[ωB97M(2) with measured sublimation enthalpies] MoF₆ + 3/4 Si₂H₆ → Mo + 3/2 SiF₄ + 9/4 H₂ (solid Mo, all other species gaseous) (remark: the same calculation in ωB97M-V missed its lab check): enthalpy of reaction at 298 K = -8.37 eV
[CCSD(T) with measured sublimation enthalpies] reaction IrCl(CO)3(g) + 1/6 (CH3)2NNH2(g) → Ir(s) + 1/3 HCN(g) + 3 CO(g) + HCl(g): enthalpy of reaction at 298 K = 1.60 eV
[CCSD(T) with measured sublimation enthalpies and rev-vdW-DF2's formation energy of the solid] the reaction 2 Ni(dmap)2(g) + 2 Si2Cl6(g) → Ni2Si(s) + 4 CH3N(CH3)CH2C(CH3)O(g) + 3 SiCl4(g) + 2 H2(g), dmap: 1-dimethylamino-2-propoxide: enthalpy of reaction at 298 K = 0.80 eV
[ωB97M(2) with measured sublimation enthalpies] reaction Rh(acac)(cod)(g) → Rh(s) + CH2CO(g) + 5 C2H2(g) + CO(g) + 7/2 H2(g), acac: acetylacetonate, cod: 1,5-cyclooctadiene (remark: the same calculation in ωB97M-V missed its lab check): enthalpy of reaction at 298 K = 13.61 eV
[ωB97M(2) with measured sublimation enthalpies] reaction 1/2 [RuF5]2(g) + 5/4 [AlH(CH3)2]2(g) → Ru(s) + 5/2 Al(CH3)2F(g) + 5/2 HF(g) (remark: the same calculation in ωB97M-V missed its lab check): enthalpy of reaction at 298 K = -7.34 eV
[ωB97M(2) with measured sublimation enthalpies and rev-vdW-DF2's formation energy of the solid] reaction Ti(CH3)2Cp2(g) + 4 SiH3Cl(g) → TiSi2(s) + 2 SiCl2(g) + 6 C2H4(g) + 2 H2(g) (remark: the same calculation in ωB97M-V missed its lab check): enthalpy of reaction at 298 K = 3.59 eV
[ωB97M(2) with measured sublimation enthalpies and rev-vdW-DF2's formation energy of the solid] reaction Ni(iPr-dad)2(g) + SiH3N(CH3)2(g) → NiSi(s) + CH3NCH2(g) + 10/3 CH3CCH(g) + 2 CH3CN(g) + 2 HCN(g) + 22/3 H2(g), iPr-dad: 1,4-diisopropyl-1,4-diazabutadiene (remark: the same calculation in ωB97M-V missed its lab check): enthalpy of reaction at 298 K = 11.25 eV
[ωB97M-V with measured sublimation enthalpies and rev-vdW-DF2's formation energy of the solid] the reaction MoCl5(g) + 9 SiH3Cl(g) → MoSi2(s) + 7 SiCl2(g) + 27/2 H2(g) (remark: this method missed its lab check): enthalpy of reaction at 298 K = 3.01 eV
[ωB97M-V with measured sublimation enthalpies and rev-vdW-DF2's formation energy of the solid] reaction 3 [Al(N(CH3)2)3]2(g) + Ru(tmm)(CO)3(g) → RuAl6(s) + 53/6 HN(CH3)2(g) + 55/6 CH3NCH2(g) + 4/3 CH3CCH(g) + 3 CO(g) + 1/2 H2(g), tmm: trimethylenemethane (remark: this method missed its lab check): enthalpy of reaction at 298 K = 22.88 eV
[CCSD(T) with measured sublimation enthalpies and rev-vdW-DF2's formation energy of the solid] reaction 3 Rh(acac)(CO)2(g) + 8 SiH2I2(g) → Rh3Si4(s) + 4 SiI4(g) + 3 CH3CCH(g) + 3 CH2CO(g) + 6 CO(g) + 13/2 H2(g) + 3 H2O(g), acac: acetylacetonate: enthalpy of reaction at 298 K = 3.97 eV
[ωB97M(2) with measured sublimation enthalpies] W(CO)₆(g) → W(s) + 6 CO(g) (remark: the same calculation in ωB97M-V missed its lab check): enthalpy of reaction at 298 K = 3.42 eV
[ωB97M-V with measured sublimation enthalpies and rev-vdW-DF2's formation energy of the solid] reaction Ti(N(CH3)2)3Cp(g) + 3 Al(CH3)3(g) → Al3Ti(s) + 3 CH3NCH2(g) + 7 C2H4(g) + 7/2 H2(g) (remark: this method missed its lab check): enthalpy of reaction at 298 K = 8.00 eV